Q: What does GGA-PBE give for O_F in Cs4HFI2 (Cmmm) (substitution level 1/4) (remark: doubtful)?
A: The calculated largest gap near E$_{F}$ is 2.612 eV and the calculated E$_{LUMO}$ − E$_{HOMO}$ is 0.308 eV.